Computed values

outward diffusion of N at the Si-terminated NbSi2(10-12) surface (the most weakly bound atom of an adsorbed layer of 9.8 N atoms/nm² (10 per cell), with the others left on the surface, from its most stable site 2.15 to 4.3 Å deep to that up to 2.15 Å deep) was studied in rev-vdW-DF2 (remark: not checked against measurements; the layer reconstructs the surface, and other reconstructions may be lower; a lower minimum on the inner side makes the barrier from there higher; not the effective barrier, as the route passes a lower minimum that would trap the atom), where its energy of the saddle point relative to the starting site, without zero-point energy equals 0.68 eV.
migration of the B atom from a deeper site toward the Sc-terminated (010) surface of ScSi (axes c < a < b, 1.7 B atoms/nm², from its most stable site 2.15 to 4.3 Å deep to that up to 2.15 Å deep) was studied in r²SCAN+rVV10 on rescaled rev-vdW-DF2 geometries (remark: not checked against measurements; run without spin, though it may be magnetic; the saddle leads to a state with a displaced host atom; not the effective barrier, as the route passes a lower minimum that would trap the atom), where its energy of the saddle point relative to the starting site, without zero-point energy equals 1.13 eV.
Within RPBE on rescaled rev-vdW-DF2 geometries, migration of the O atom from a deeper site toward the Al-terminated (110) surface of Al3Ti (the most weakly bound atom of an adsorbed layer of 10.0 O atoms/nm² (7 per cell), with the others left on the surface, from its most stable site 2.15 to 5 Å deep to that up to 2.15 Å deep) (remark: not checked against measurements; the layer reconstructs the surface, and other reconstructions may be lower; not the effective barrier, as the route passes a lower minimum that would trap the atom) is found to have an energy of the saddle point relative to the starting site, without zero-point energy of 0.08 eV.
Within RPBE on rescaled rev-vdW-DF2 geometries, outward diffusion of C at the Si-terminated C49-TiSi2(021) surface (axes a < c < b, 1.2 C atoms/nm², from its most stable site 2.37 to 4.73 Å deep to that up to 2.37 Å deep) (remark: not checked against measurements; the real surface would probably be partly covered by its own adatoms; a lower route may have been missed; not the effective barrier, as the route passes a lower minimum that would trap the atom) is found to have an energy of the saddle point relative to the starting site, without zero-point energy of 1.74 eV.